Computed values

ordered IrSn0.5Ge0.5 (P-6m2), m/n superlattice, m = 3, n = 3; r2SCAN meta-GGA; electronic density of states near the Fermi level (within about 0.4 eV): 0.366 states/eV per atom
Pd2AlGa (P4/mmm), 3 + 3 superlattice; r2SCAN meta-GGA; electronic density of states near the Fermi level (within about 0.4 eV): 0.327 states/eV per atom; GH: 41.46 GPa; isotropic Young's modulus in the Voigt–Reuss–Hill (VRH) scheme: 114.6 GPa; VRH Poisson's ratio: 0.382; polycrystalline longitudinal elastic wave velocity vl: 4.930 km/s; transverse elastic wave velocity in the polycrystal: 2.154 km/s
In3OsHf2 (P63/mmc); optB88-vdW; electronic density of states near the Fermi level (within about 0.4 eV): 0.675 states/eV per atom
Cu2Zn2Ge (P-3m1); HSE06 hybrid DFT; electronic density of states near the Fermi level (within about 0.4 eV): 0.204 states/eV per atom